DFT results

| Compound | Space group | System | Method | Remark | Substitution energy [eV] |
|---|---|---|---|---|---|
| MnRh2S4 | I41/amd | point defect Al_{Rh}, substituted fraction x = 1/8 | DFT-PBEsol | - | -1.6 |
| K6CuSi2O8 | P-1 | point defect F_{O} (site 4 of 4), substituted fraction x = 1/16 | DFT (r2SCAN) | - | -0.6 |
| wurtzite-stannite Cu2ZnSiSe4 | - | point defect As_{Zn}, substituted fraction x = 1/4 | hybrid DFT (HSE06) | - | 3.1 |
| Zn3Ta2O8 | C2/c | point defect Ga_{Zn} (site 2 of 2), substituted fraction x = 1/6 | DFT-PBEsol | - | 1.0 |
| Sn3PtS3Se5 | P3m1 | Zr substituting for Pt, 1 in 4 | hybrid DFT (HSE06) | doubtful: it includes the strain energy of another functional's geometry | -2.9 |
| Be5Zn5S8Te2 | Cm | Au substituting for Zn (site 3 of 5), 1 in 10 | DFT (r2SCAN) | - | 2.3 |
| Y8AsP3Te4 | R-3m | point defect Lu_{Y} (next to 1 As, 2 P and 3 Te), substituted fraction x = 1/16 | DFT-PBEsol | - | 0.3 |
| Mg4Ir2GeSi | P-6m2 | Al substituting for Ge, 1 in 4 | DFT (r2SCAN) | - | -0.2 |
| chalcopyrite CuAlS2 | I-42d | Sb substituting for S, 1 in 16 | hybrid DFT (HSE06) | doubtful: it includes the strain energy of another functional's geometry | 3.3 |
| Pb3S2Se | P4/mmm | point defect Al_{Pb} (next to 5 S and 1 Se), substituted fraction x = 1/12 | DFT (r2SCAN) | doubtful | -0.3 |
| Ba4As2ClI | P2/m | Se substituting for Cl, 1 in 4 | hybrid DFT (HSE06) | - | 1.4 |
| Ni3AgAl4 | P4/mmm | Co substituting for Ni (site 1 of 2), 1 in 12 | hybrid DFT (HSE06) | - | 0.9 |
| IrO2 | P42/mnm | point defect Ru_{Ir}, substituted fraction x = 1/8 | DFT (LDA) | doubtful: it includes the strain energy of another functional's geometry | -0.9 |
| CrRuIr6 | P4/mmm | Ag substituting for Ru, 1 in 4 | DFT (r2SCAN) | - | 1.4 |
| InGaAlSb3 | Pm | point defect Pb_{Al} (site 2 of 2), substituted fraction x = 1/4 | hybrid DFT (HSE06) | doubtful: it includes the strain energy of another functional's geometry | 1.3 |
| Hf2IrSi2 | C2/m | point defect Al_{Si}, substituted fraction x = 1/12 | DFT (r2SCAN) | - | 0.6 |
| MgCdHg2Se4 | I-42m | point defect Tl_{Cd}, substituted fraction x = 1/4 | TM | doubtful: it includes the strain energy of another functional's geometry | 1.1 |
| edgarite (Nb3FeS6) | - | point defect Zn_{Fe}, substituted fraction x = 1/4 | DFT-PBEsol | - | 0.0 |
| PtNiSi | P4/nmm | point defect Ge_{Si}, substituted fraction x = 1/8 | r2SCAN+SOC | - | 0.9 |
| RuCoCu2 | P4/mmm | point defect Pt_{Co}, substituted fraction x = 1/9 | DFT-PBEsol | - | -0.7 |
| powellite (CaMoO4) | - | vanadium on the molybdenum site, substituted fraction x = 1/8 | DFT-PBEsol | - | 1.3 |
| CaPd3Si2 | Imm2 | point defect Y_{Ca} (site 2 of 2), substituted fraction x = 1/6 | TM | doubtful: it includes the strain energy of another functional's geometry | -0.3 |
| CaF2 | Fm-3m | point defect Nb_{Ca}, substituted fraction x = 1/8 | DFT-PBEsol | - | 7.5 |
| LaZrN2 | R-3m | point defect Pb_{Zr}, substituted fraction x = 1/7 | BEEF-vdW | - | 5.6 |
| BeCu2SnTe4 | I-4 | S substituting for Te, 1 in 16 | DFT (r2SCAN) | - | -0.5 |
| Y3PbC | Pm-3m | point defect Ge_{Pb}, substituted fraction x = 1/8 | DFT (LDA) | doubtful: it includes the strain energy of another functional's geometry | 0.4 |
| Ti2GaC MAX phase | P63/mmc | point defect Pt_{Ti}, substituted fraction x = 1/16 | hybrid DFT (HSE06) | - | 2.4 |
| SrTa4O11 | P6322 | point defect Ag_{Ta} (site 1 of 2), substituted fraction x = 1/8 | DFT-PBEsol | - | 12.8 |
| PtPd5As | P4/mmm | point defect Ga_{As}, substituted fraction x = 1/4 | r2SCAN+SOC | doubtful: it includes the strain energy of another functional's geometry | -0.3 |
| In6P2AsSb3 | Pmm2 | point defect Pb_{In} (site 6 of 6), substituted fraction x = 1/12 | SCAN+rVV10 | doubtful: it includes the strain energy of another functional's geometry | 1.2 |
| hexagonal YInO3 | P63cm | point defect Bi_{In}, substituted fraction x = 1/6 | DFT (LDA) | doubtful: it includes the strain energy of another functional's geometry | 2.2 |
| ZnGa2SiAs4 | I-42m | Ge substituting for Ga, 1 in 10 | DFT-PBEsol | - | 1.3 |